[ωB97M-V/SMD//B3LYP-D4] aqueous Ga–As oxidation reaction between H2O2 and the Ga(OH)2(H2O)–AsH2 molecular cluster model of GaAs, 3 further explicit waters, etchant at 1 mol/L, multistep oxidation (remark: this method missed its lab check; includes the metal's uptake of water; the metal may hold too few waters): electronic energy of the first transition state relative to the separated reactants (Ga-O forms, Ga-O breaks and 3 H transfers) = -1.6 kJ/mol, electronic energy of the intermediate relative to the separated reactants (with the bond whole and a new group other than water on the metal) = -62.9 kJ/mol
[ωB97M-V/SMD//B3LYP-D4] the aqueous cleavage of the In-O bond of In(OH)2(H2O)-OIn(OH)2(H2O) (a cluster model of In2O3) by HF, 3 further explicit waters, etchant at 1 mol/L, a path on which the metal first binds the new group (remark: this method missed its lab check; includes the metal's uptake of water; the metal may hold too few waters; forms with a further bridge, which can be much lower, were left out): electronic energy of the first transition state relative to the separated reactants (In-F forms) = -117.1 kJ/mol, electronic energy of the second transition state relative to the separated reactants (In-O breaks) = -116.3 kJ/mol